compound; system; functional; atoms-in-molecules (AIM) charge on Ru in the ground state [e]; net Bader charge of the core-ionized ruthenium atom, core-hole charge included [e]
O(2×2)/Ru(0001) surface with hcp-site O at 1/4 ML coverage; "surface Ru atom (bonded to O and 9 Ru, and to 2 C of the adsorbate; 1.0 Å below the adsorbate-free surface's top heavy atom) beside intact adsorbed 3-hexyne, coverage 0.99 × 10¹⁴ cm⁻²"; r2SCAN on r2SCAN+rVV10 geometries; 0.35; 0.03